Calculated properties

Calculations on a C atom (in a molecule with no bond to the surface; bonded to 2 H, N and C; one of 8 alike) of intact adsorbed Hf(NEt2)4 on α-cristobalite SiO$_2$(101) surface with 4.9 single silanol groups per nm² (areal coverage of 0.61 per square nanometer) with HSE06 ΔSCF on r2SCAN+rVV10 geometries (remark: not checked against measurements; at best metastable, as a reacted form is lower) yield a core-level C 1s binding-energy shift (relative to C bonded to 2 H, N and C in gaseous Hf(NEt2)4, a mean over 8 such atoms) of 0.34 eV.
Calculations on a C atom (in C3H7O; bonded to 3 H and C; one of 2 alike) of reacted Ti(OiPr)4 (split into C9H21O3Ti (on O and Zr) and C3H7O (on Zr)) on clean monoclinic ZrO$_2$($\bar{1}$11) slab (areal coverage of 0.56 per square nanometer) with HSE06 ΔSCF on r2SCAN+rVV10 geometries (remark: not checked against measurements; other products may be lower) yield a core-level C 1s binding-energy shift (relative to C bonded to 3 H and C in gaseous Ti(OiPr)4) of -0.73 eV.
Calculations on C on O's site next to Hf on Al's site in α-Al2O3 (R-3c) (charge +1, atom: C with 1 O at 1.73 Å, 3 Al at 1.97 to 2.01 Å and 1 Hf at 2.17 Å, part of the defect) with HSE06 ΔSCF on r2SCAN geometries (remark: such values missed their lab check) yield a C 1s core-level binding energy shift relative to substitutional C on the Al site in charge state +1 of -8.65 eV.
With HSE06 ΔSCF on r2SCAN+rVV10 geometries, we obtain for a C atom (bonded to O and 2 C) of intact adsorbed acetylacetone (enol) on pristine bixbyite-type In$_2$O$_3$(111) (areal coverage of 0.56 per square nanometer) (remark: not checked against measurements; at best metastable, as a reacted form is lower) a C 1s core-electron binding energy shift (ΔCEBE) relative to C attached to O and 2 C in gas-phase 2,4-pentanedione, with bond lengths to heavy atoms of 1.25, 1.43 and 1.50 Å of -1.93 eV.
With RPBE ΔSCF on r2SCAN+rVV10 geometries, we obtain for a C atom (bonded to H and 2 C, and to Cu of the surface; one of 5 alike) of intact adsorbed aniline on Cu(100) (clean surface) (areal coverage of 0.99 per square nanometer) (remark: not checked against measurements) a core-level C 1s binding-energy shift (relative to C bonded to H and 2 C in gaseous aniline, a mean over 5 such atoms, after adding the adsorbate-free surface's work function) of -0.74 eV.
Calculations on a C atom (in C6H7; bonded to H and 2 C; one of 4 alike) of reacted Pt(MeCp)Me3 (split into C8H13Pt (on Si) and CH3 (on Si)) on bare (100)-oriented silicon surface with asymmetric dimers in a primitive (2×2) pattern (areal coverage of 0.85 per square nanometer) with PBEsol ΔSCF on r2SCAN+rVV10 geometries (remark: not checked against measurements; other products may be lower; less sure, as electrons probably drifted into a level that the hole pulls down) yield a core-level C 1s binding-energy shift (relative to C bonded to H, 2 C and Pt in gaseous Pt(MeCp)Me3, a mean over 4 such atoms) of -0.89 eV.
Calculations on a C atom (in C9H17N2Zr; bonded to 3 H and N; 1.6 Å above the adsorbate-free surface's top heavy atom) of the adsorbed product of the step ZrCp(NMe2)3 → Zr(C5H5)(NMe2)2* + NMe2* on clean monoclinic HfO$_2$($\bar{1}$11) slab (areal coverage of 0.76 per square nanometer) with r2SCAN ΔSCF on r2SCAN+rVV10 geometries (remark: not checked against measurements; the product may have lower forms) yield a C 1s binding energy shift with respect to C bound to 3 H and one N in gas-phase CpZr(NMe2)3 of 0.26 eV, an initial-state part of the C 1s shift (relative to C bonded to 3 H and N in gaseous ZrCp(NMe2)3) of 1.60 eV and a final-state contribution to the C 1s core-level binding-energy shift relative to C bonded to 3 H and N in gas-phase ZrCp(NMe2)3 of -1.34 eV.
With PBEsol ΔSCF on r2SCAN+rVV10 geometries, we obtain for a C atom (bonded to N and 3 C; C-N 1.50 Å, C-C 1.53 Å) of intact adsorbed W(NtBu)2(NMe2)2 on pristine β-Si$_3$N$_4$(0001) (areal coverage of 0.67 per square nanometer) (remark: not checked against measurements; the surface is metastable, as it has a lower form; partly dissociated, with a bond stretched by over 18%) a core-level C 1s binding-energy shift (relative to C bonded to N and 3 C in gaseous W(NtBu)2(NMe2)2) of 0.43 eV.
With PBEsol ΔSCF on r2SCAN+rVV10 geometries, we obtain for a C atom (bonded to H and 2 O, and to O of the surface) of intact adsorbed HCOOH on pristine bixbyite-type Y$_2$O$_3$(111) (areal coverage of 0.52 per square nanometer) (remark: not checked against measurements; at best metastable, as a reacted form is lower) a shift in carbon 1s binding energy from that of carbon bonded to H and 2 O in HCOOH vapour of -2.27 eV.
With r2SCAN ΔSCF on r2SCAN+rVV10 geometries, we obtain for a C atom (in C2H5; bonded to 2 H and C, and to Pt of the surface; one of 2 alike) of reacted AlEt3 (split into C2H5Al (on Pt) and 2 × C2H5 (on Pt)) on Pt(111) (clean surface) (areal coverage of 0.94 per square nanometer) (remark: not checked against measurements; other products may be lower) a core-level C 1s binding-energy shift (relative to C bonded to 2 H, C and Al in gaseous AlEt3, after adding the adsorbate-free surface's work function) of -0.33 eV, an initial-state part of the C 1s shift (relative to C bonded to 2 H, C and Al in gaseous AlEt3, after adding the adsorbate-free surface's work function) of 2.52 eV and a final-state (screening) part of the C 1s shift (relative to C bonded to 2 H, C and Al in gaseous AlEt3, after adding the adsorbate-free surface's work function) of -2.85 eV.
Calculations on a C atom (bonded to 1 C at 1.58 Å and 3 Si at 1.91 to 1.95 Å; 1.7 Å from the defect's centre; 3.2 Å into the 4H-SiC from the interface at the C face (000-1) of 4H-SiC) at a Si vacancy (charge +1; spin moment 1 μB; 3.8 Å into the 4H-SiC from the interface at the C face (000-1) of 4H-SiC) in a stack of SiO$_2$/4H-SiC structure with polar interfaces with r2SCAN ΔSCF on HSE06 geometries (remark: atoms' shifts narrowly missed their lab check; one small model of the interface; the mean of any spin-split line; atoms move off their sites) yield a C 1s binding energy shift with respect to the same atom without the defect of 1.10 eV.
Calculations on a C atom (bonded to 3 H and C; C-C 1.53 Å; one of 3 alike) of intact adsorbed Hf(NEtMe)4 on 0.5 ML O(3-fold hollow)/Mo(110)-(2×1) (areal coverage of 0.55 per square nanometer) with PBEsol ΔSCF on r2SCAN+rVV10 geometries (remark: not checked against measurements; at best metastable, as a reacted form is lower) yield a core-level C 1s binding-energy shift (relative to C bonded to 3 H and C in gaseous Hf(NEtMe)4, after adding the adsorbate-free surface's work function) of -0.36 eV.
With PBEsol ΔSCF on r2SCAN+rVV10 geometries, we obtain for a C atom (in C6H14N; bonded to 3 H and C; one of 4 alike) of the adsorbed product of the step SiH3(NiPr2) → SiH3* + NiPr2* on W(110), with half a layer of O in threefold hollows (2×1) (coverage 0.88 per nm²) (remark: not checked against measurements; the product may have lower forms) a work-function-corrected C 1s BE shift (adsorbate-free surface Φ added) relative to C bonded to 3 H and C in gas-phase SiH$_3$(NiPr$_2$) of -0.84 eV.
With r2SCAN ΔSCF on r2SCAN+rVV10 geometries, we obtain for a C atom (in C6H14N; bonded to 3 H and C; one of 4 alike) of the adsorbed product of the step SiH3(NiPr2) → SiH3* + NiPr2* on bare Ge(100), with buckled dimers (p(2×2)) (coverage 0.78 per nm²) (remark: not checked against measurements; the product may have lower forms) a ΔBE(C 1s) vs. C bonded to 3 H and C in SiH$_3$(NiPr$_2$)(g) of -1.08 eV, a C 1s BE shift due to initial-state effects (ref. C bound to 3 H and C in SiH$_3$(NiPr$_2$) vapour) of 0.50 eV and a final-state contribution to the C 1s core-level shift relative to C bonded to 3 H and C in gas-phase SiH$_3$(NiPr$_2$) of -1.58 eV.
With RPBE ΔSCF on r2SCAN+rVV10 geometries, we obtain for a C atom (bonded to 3 H and C; one of 3 alike) of intact adsorbed AlEt3 on adsorbate-free cubic-phase TaN(100) with structural distortion (areal coverage of 0.65 per square nanometer) (remark: not checked against measurements; the thin slab distorts; the surface is metastable, as it has a lower form; the slab is probably too thin, so it may be 0.4 eV off) a core-level C 1s binding-energy shift (relative to C bonded to 3 H and C in gaseous AlEt3, after adding the adsorbate-free surface's work function) of -1.57 eV.
Calculations on a C atom (in C2H5Zn; bonded to 2 H, C and Zn) of the adsorbed product of the step ZnEt2 → ZnEt* + Et* on clean rutile TiO$_2$(110) surface (areal coverage of 0.87 per square nanometer) with HSE06 ΔSCF on r2SCAN+rVV10 geometries (remark: not checked against measurements; the product may have lower forms) yield a core-level C 1s binding-energy shift relative to C bonded to 2 H, C and Zn in gaseous ZnEt2 of -0.03 eV.
Calculations on a C atom (bonded to 3 H and N; one of 3 alike) of intact adsorbed NMe3 on Co(0001) (clean surface) (areal coverage of 1.19 per square nanometer) with r2SCAN ΔSCF on r2SCAN+rVV10 geometries (remark: not checked against measurements) yield a core-level C 1s binding-energy shift (relative to C bonded to 3 H and N in gaseous NMe3, after adding the adsorbate-free surface's work function) of -0.66 eV, an initial-state part of the C 1s shift (relative to C bonded to 3 H and N in gaseous NMe3, after adding the adsorbate-free surface's work function) of 1.66 eV and a final-state (screening) part of the C 1s shift (relative to C bonded to 3 H and N in gaseous NMe3, after adding the adsorbate-free surface's work function) of -2.32 eV.
With r2SCAN ΔSCF on r2SCAN+rVV10 geometries, we obtain for a C atom (bonded to 2 H, C and Al; one of 2 alike) of intact adsorbed AlEt3 on bare GaN(10-10) (coverage 1.01 per nm²) (remark: not checked against measurements; at best metastable, as a reacted form is lower) a ΔE$_B$(C 1s) with C bonded to 2 H, C and Al in gas-phase AlEt3 as zero of -0.82 eV, an initial-state effect on the C 1s BE shift, referenced to C with 2 H, C and Al neighbours in gas-phase triethylaluminium of 0.41 eV and a final-state effect on the C 1s core-level binding-energy shift relative to C bonded to 2 H, C and Al in gas-phase Al(C2H5)3 of -1.23 eV.
Calculations on substitutional beryllium on the carbon site in 4H-carborundum (4H polytype, charge +2, on the C site with 4 Si at 1.89 Å, atom: C with 1 Be at 1.84 Å and 4 Si at 1.89 to 1.93 Å, 1.8 Å from the defect) with PBEsol ΔSCF on r2SCAN geometries (remark: such values missed their lab check) yield a C 1s core-level shift relative to the same site in the perfect crystal of 1.33 eV and a C 1s core-level binding energy shift relative to the average over C sites in the perfect crystal of 1.30 eV.
Calculations on a C atom (in a molecule with no bond to the surface; bonded to H, N and 2 C; one of 2 alike) of intact adsorbed SiH3(NiPr2) on Ir(111) (clean surface) (areal coverage of 0.98 per square nanometer) with PBEsol ΔSCF on r2SCAN+rVV10 geometries (remark: not checked against measurements; at best metastable, as a reacted form is lower) yield a core-level C 1s binding-energy shift (relative to C bonded to H, N and 2 C in gaseous SiH3(NiPr2), after adding the adsorbate-free surface's work function) of -1.15 eV.